First-principles data

Hf2PdCu in P4/mmm, (110) surface, 6.9 Å film | r²SCAN+SOC | work function 4.00 eV
Pt2AuZn6 in C2/m, (001) surface, 15.7 Å film | BEEF-vdW | work function 4.14 eV
TiNiAl2 in No. 63, (001) facet, t_film = 15.6 Å | LDA | work function 4.20 eV
Ta2AlC MAX phase, (10-10) facet, t_film = 5.3 Å | HSE06 (remark: doubtful) | work function 4.32 eV
MgRhIn2 in No. 63, (001) facet, t_film = 16.8 Å | HSE06 | work function 3.85 eV
MgTaN2 in No. 141, (101) facet, t_film = 7.7 Å | PBEsol (remark: doubtful) | work function 2.72 eV
YAlSi in I41md, (110) surface, 7.2 Å film | HSE06 | work function 3.88 eV
GaAl2PAs2 in No. 71, (100) facet, t_film = 5.4 Å | vdW-DF3-opt2 | work function 4.92 eV
MoRhPt in No. 107, (110) facet, t_film = 7.7 Å | PBEsol | work function 4.99 eV
nickel diselenide in No. 164, ultrathin sheet, 2-layer-thick film | LDA | work function 5.02 eV
Ga3SeS2, Pb at the Ga position (site 4 of 6) in a sheet, 1/18 substitution | TASK (remark: doubtful) | work function 4.51 eV
MgScIr2Ga2, (11-20)-oriented slab, roughly 9 Å in thickness, outermost Ga sites occupied by Al | r²SCAN | work function 4.48 eV
Sr2Cu in No. 12, (010) facet, t_film = 4.3 Å | r²SCAN+D3(BJ)-ATM | work function 2.52 eV
TiNiGe2 in No. 129, (100) facet, t_film = 3.7 Å | r²SCAN | work function 4.60 eV
Pd4Ag in No. 71, (010) facet, t_film = 7.8 Å | N12 | work function 4.70 eV
ScZr2Au6 in C2/m, (010) surface, 7.7 Å film | r²SCAN+SOC | work function 4.45 eV
Sr2Ag2In in C2/c, (100) surface, 5.1 Å film | r²SCAN | work function 2.40 eV
Y4RuNi3 in P4/mmm, (110) surface, 9.5 Å film | r²SCAN | work function 3.32 eV
WSeTe, Ga substituting for W in a sheet, 6.25% Ga | r²SCAN (remark: doubtful) | work function 4.92 eV
Y2InP in No. 166, (11-20) facet, t_film = 5.8 Å | r²SCAN | work function 3.17 eV
YInSn in No. 156, (11-20) facet, t_film = 4.6 Å | r²SCAN | work function 4.33 eV
Hf3Pd2NiGaAl2, (010)-oriented slab, t_film ≈ 12 Å, surface ∥ parent {10-10}_hex | HSE12 | work function 4.16 eV
FePt5Zn4 in No. 123, (110) facet, t_film = 6.0 Å | HSE06 | work function 4.70 eV
NiAs-type AlP in P63/mmc, (11-20) surface, 5.4 Å film | HSE06 (remark: doubtful) | work function 5.87 eV